Calculated properties

Crystal  Symmetry  Case  Theory  Remark  Result
dolomite-type SrSn(BO3)2  R-3  (10-14) surface, slab: large  the study of adsorption in HSE06+D4 (starting from r2SCAN's structures)  -  adsorption energy of NH3 by HSE06+D4 -1.44 eV
Ga3 Hf1 Ni12  Im-3m  -  DFT-r2SCAN  -  density 9.89 g/cm³; energy above competing phases 18 meV/atom; cohesive energy 4.74 eV/atom; states at Fermi level 0.76 per eV per atom
Br3 Cl4 Nb3 Te1  P3m1  -  r2SCAN+rVV10  -  static permittivity that screens a point charge 7.1
ZnZrF6  R-3  -  DFT-HSE06  -  calculated least direct gap 8.67 eV
Zr2CoAl3  R-3m  (12-32) surface  DFT-r2SCAN  -  surface energy 2.00 J/m²
chalcopyrite ZnSiP2  I-42d  -  the study of doping limits (r2SCAN, against HSE06's band edges)  -  p-type doping limit above the valence-band top -0.08 eV; n-type doping limit below the conduction-band bottom -0.06 eV; lower doping limit -0.08 eV
K3 O8 Sc1 V2  P-3m1  -  r2SCAN+rVV10  -  density-of-states mass of the electrons 2.57 mₑ; density-of-states mass of the holes 8.18 mₑ; electrons' least distance to the next band, among the states near their edge 0.00 eV; electron mass in the lightest direction 1.29 mₑ; electron mass in the heaviest direction 3.29 mₑ; distance from the electrons' edge to the other spin's 0.00 eV
Rb3PaSe4  Cmmm  -  r2SCAN+rVV10  -  binding energy of a hydrogen-like acceptor 150.1 meV; orbital radius of a hydrogen-like acceptor 4.4 Å; static permittivity that screens a point charge 13.7
Ag1 Cu1 Ge1 Hg1 Te4  I-4  -  DFT-HSE06  -  calculated least direct gap 0.28 eV; density 6.50 g/cm³; energy above competing phases 5 meV/atom
(010) P3 S4 Y8 surface  C2/m  -  DFT-r2SCAN  on the Y4PS2 side of (010), with the saddle 0.10 eV below the gas  barrier to splitting gaseous NH3 in r2SCAN 0.00 eV
(011) B1 Fe2 Ni1 surface  Pnma  slab: large  DFT-r2SCAN  -  adsorption energy of O by r2SCAN -0.875 eV
Be1 Zr36  P-3m1  spin polarisation off  DFT-r2SCAN  -  volume 23.2 Å³ per atom